{"compound": "Fe₆NiAs", "space_group": "I4/mmm, tetragonal", "method": "DFT (r2SCAN)", "ΔH_f [eV per atom]": -0.01}
{"compound": "NbNiOs₂", "space_group": "Cmcm, orthorhombic", "method": "DFT (r2SCAN)", "ΔH_f [eV per atom]": -0.20}
{"compound": "LuScB8", "space_group": "Cmmm", "method": "DFT (r2SCAN)", "ΔH_f [eV per atom]": -0.56}
{"compound": "Sr₂MgWO₆", "space_group": "R3̄, rhombohedral", "method": "DFT (r2SCAN)", "ΔH_f [eV per atom]": -3.02}
{"compound": "CsKAuP", "space_group": "Ama2", "method": "DFT (r2SCAN)", "ΔH_f [eV per atom]": -0.57}
{"compound": "SrPt₄Si₄", "space_group": "P4₂/nmc, tetragonal", "method": "DFT (r2SCAN)", "ΔH_f [eV per atom]": -0.74}
{"compound": "Cs₂AgAu", "space_group": "Fm3̄m, cubic", "method": "DFT (r2SCAN)", "ΔH_f [eV per atom]": -0.12}
{"compound": "avogadrite (KBF₄)", "observed": "formation enthalpy = -1881.5 kJ/mol (298 K)", "method": "DFT (r2SCAN)", "ΔH_f [eV per atom]": -3.25}
{"compound": "Ar₂NaSbF₆", "space_group": "Fm3̄m, cubic", "method": "DFT-PBE", "ΔH_f [eV per atom]": -1.94}
{"compound": "RaCu₂S₂", "space_group": "I4/mmm, tetragonal", "method": "DFT (r2SCAN)", "ΔH_f [eV per atom]": -1.05}
{"compound": "Zr₆Rh₂Ga", "space_group": "I4/mcm, tetragonal", "system": "non-spin-polarized", "method": "DFT (r2SCAN)", "ΔH_f [eV per atom]": -0.56}
{"compound": "Hf2OsTe2", "space_group": "R3m", "method": "r2SCAN+rVV10", "ΔH_f [eV per atom]": -0.37}